Ga2Te2S (Cc); DFT-LDA; mean electron mass: 0.16 electron masses
SnSi2Ge (P3m1); r2SCAN meta-GGA; volume: 24.2 Å³ per atom